First-principles data

CuTaO$_3$ [C2/m] (element: O, face: (0 0 1)) was studied in r²SCAN, where its E$_f$(V_O) at the surface equals 5.10 eV.

CuCoP$_2$O$_7$ [P1] was studied in r2SCAN+U, where its E$_f$(V_O) at the surface equals 4.02 eV.

Within r2SCAN+U, Fe$_{11}$O$_{12}$ [P$\bar{1}$] is found to have an E$_f$(V_O) at the surface of 3.17 eV.

Within r2SCAN+U with 3 eV on Ti, Sc$_2$TiO$_5$ [Cmc2$_1$] (element: O, u: Ti 3) is found to have an E$_f$(V_O) at the surface of 5.12 eV.

CaLaAlO$_4$ [I4mm] (element: O, face: (1 0 0)) was studied in r²SCAN, where its E$_f$(V_O) at the surface equals 6.09 eV.

ZrVO$_4$ [I4$_1$/a] (element: O) was studied in r2SCAN+U, where its E$_f$(V_O) at the surface equals 4.00 eV.

bismuth tantalate (BiTaO$_4$) [Pnna] was studied in r²SCAN, where its E$_f$(V_O) at the surface equals 3.91 eV.

Within r²SCAN, BaSr$_3$Zr$_4$O$_{12}$ [P4/mmm] is found to have an E$_f$(V_O) at the surface of 6.09 eV.